{"formula": "Al1 Mg1 N1 O1", "sg": "Pca21, no. 29", "xc": "r2SCAN", "mean Bader basin volume (Mg) [Å³]": 5.1, "mean Bader basin volume (Al) [Å³]": 3.8, "mean Bader basin volume (O) [Å³]": 17.1, "mean Bader basin volume (N) [Å³]": 18.5}
{"formula": "Ti4W intermetallic", "sg": "P21/m, no. 11", "xc": "r2SCAN", "mean Bader basin volume (Ti) [Å³]": 14.6, "mean Bader basin volume (W) [Å³]": 25.8}
{"formula": "rubidium phosphide RbP7", "sg": "Pbcm, no. 57", "xc": "r2SCAN+rVV10", "mean Bader basin volume (Rb) [Å³]": 28.6, "mean Bader basin volume (P) [Å³]": 24.1}
{"formula": "C5H9N3S", "sg": "P-1, no. 2", "xc": "r2SCAN+rVV10", "mean Bader basin volume (C) [Å³]": 9.7, "mean Bader basin volume (H) [Å³]": 5.7, "mean Bader basin volume (N) [Å³]": 14.0, "mean Bader basin volume (S) [Å³]": 32.2}
{"formula": "SmPdSn", "sg": "Pnma", "xc": "r2SCAN", "mean Bader basin volume (Sm) [Å³]": 19.5, "mean Bader basin volume (Pd) [Å³]": 23.9, "mean Bader basin volume (Sn) [Å³]": 25.2}
{"formula": "potassium beryllium sulfide K2BeS2", "sg": "Ibam, no. 72", "xc": "r2SCAN", "mean Bader basin volume (K) [Å³]": 21.5, "mean Bader basin volume (Be) [Å³]": 2.1, "mean Bader basin volume (S) [Å³]": 36.2}
{"formula": "freboldite (cobalt(II) selenide)", "xc": "r2SCAN", "mean Bader basin volume (Co) [Å³]": 10.9, "mean Bader basin volume (Se) [Å³]": 20.4}
{"formula": "magnesium indium silicide Mg2InSi", "sg": "P21/m, no. 11", "xc": "r2SCAN", "mean Bader basin volume (Mg) [Å³]": 7.3, "mean Bader basin volume (In) [Å³]": 32.3, "mean Bader basin volume (Si) [Å³]": 37.3}
{"formula": "Mg5Pd2ZnIn2 intermetallic", "sg": "P4/mbm, no. 127", "xc": "r2SCAN", "mean Bader basin volume (Mg) [Å³]": 7.5, "mean Bader basin volume (Pd) [Å³]": 31.6, "mean Bader basin volume (Zn) [Å³]": 34.8, "mean Bader basin volume (In) [Å³]": 29.9}
{"formula": "Ti6CoIr5 intermetallic", "sg": "Cmmm, no. 65", "xc": "r2SCAN", "mean Bader basin volume (Ti) [Å³]": 9.1, "mean Bader basin volume (Co) [Å³]": 14.4, "mean Bader basin volume (Ir) [Å³]": 21.4}
{"formula": "RbHg(HF2)F4", "sg": "P-1", "xc": "r2SCAN", "mean Bader basin volume (Rb) [Å³]": 25.7, "mean Bader basin volume (Hg) [Å³]": 14.4, "mean Bader basin volume (H) [Å³]": 0.8, "mean Bader basin volume (F) [Å³]": 15.3}
{"formula": "strontium calcium bismuth fluoride SrCaBiF2", "sg": "I4mm, no. 107", "xc": "r2SCAN", "mean Bader basin volume (Sr) [Å³]": 18.2, "mean Bader basin volume (Ca) [Å³]": 13.4, "mean Bader basin volume (Bi) [Å³]": 49.9, "mean Bader basin volume (F) [Å³]": 14.2}
{"formula": "Tb2Au5F21", "sg": "P-1", "xc": "r2SCAN", "mean Bader basin volume (Tb) [Å³]": 12.7, "mean Bader basin volume (Au) [Å³]": 18.5, "mean Bader basin volume (F) [Å³]": 13.9}
{"formula": "Ca2Pt3InAl4 intermetallic", "sg": "P-4m2, no. 115", "xc": "r2SCAN", "mean Bader basin volume (Ca) [Å³]": 13.9, "mean Bader basin volume (Pt) [Å³]": 35.5, "mean Bader basin volume (In) [Å³]": 25.1, "mean Bader basin volume (Al) [Å³]": 9.1}
{"formula": "Ti2AgSn intermetallic", "sg": "P4/mmm, no. 123", "xc": "r2SCAN", "mean Bader basin volume (Ti) [Å³]": 12.9, "mean Bader basin volume (Ag) [Å³]": 22.1, "mean Bader basin volume (Sn) [Å³]": 24.9}
{"formula": "TaWMo2", "sg": "Imm2", "xc": "r2SCAN", "mean Bader basin volume (Ta) [Å³]": 14.7, "mean Bader basin volume (W) [Å³]": 17.8, "mean Bader basin volume (Mo) [Å³]": 16.1}
{"formula": "Ge1 Mn3 Si2 Ti3", "sg": "P-62m, no. 189", "xc": "r2SCAN", "mean Bader basin volume (Ti) [Å³]": 10.8, "mean Bader basin volume (Mn) [Å³]": 13.5, "mean Bader basin volume (Ge) [Å³]": 18.8, "mean Bader basin volume (Si) [Å³]": 20.2}
{"formula": "titanium iridium germanide Ti6Ir5Ge", "sg": "C2/m, no. 12", "xc": "r2SCAN", "mean Bader basin volume (Ti) [Å³]": 9.3, "mean Bader basin volume (Ir) [Å³]": 21.2, "mean Bader basin volume (Ge) [Å³]": 17.8}
{"formula": "Fe3RhIr2 intermetallic", "sg": "Cmmm, no. 65", "xc": "r2SCAN", "mean Bader basin volume (Fe) [Å³]": 9.4, "mean Bader basin volume (Rh) [Å³]": 15.9, "mean Bader basin volume (Ir) [Å³]": 17.9}
{"formula": "Li1 P1 Pd1 Se4", "sg": "I4/mcm, no. 140", "xc": "r2SCAN", "mean Bader basin volume (Li) [Å³]": 4.8, "mean Bader basin volume (Pd) [Å³]": 22.7, "mean Bader basin volume (P) [Å³]": 14.2, "mean Bader basin volume (Se) [Å³]": 32.4}
{"formula": "Y3ZrPt12 intermetallic", "sg": "P4/mmm, no. 123", "xc": "r2SCAN", "mean Bader basin volume (Y) [Å³]": 12.1, "mean Bader basin volume (Zr) [Å³]": 11.4, "mean Bader basin volume (Pt) [Å³]": 18.6}
{"formula": "C5H8N4O6", "sg": "P-1", "xc": "r2SCAN+rVV10", "mean Bader basin volume (C) [Å³]": 7.7, "mean Bader basin volume (H) [Å³]": 2.8, "mean Bader basin volume (O) [Å³]": 16.2, "mean Bader basin volume (N) [Å³]": 11.8}
{"formula": "D019 NbCo3", "xc": "r2SCAN", "mean Bader basin volume (Nb) [Å³]": 12.5, "mean Bader basin volume (Co) [Å³]": 11.9}
{"formula": "CoGaSn intermetallic", "sg": "C2/m, no. 12", "xc": "r2SCAN", "mean Bader basin volume (Co) [Å³]": 13.8, "mean Bader basin volume (Ga) [Å³]": 15.8, "mean Bader basin volume (Sn) [Å³]": 19.1}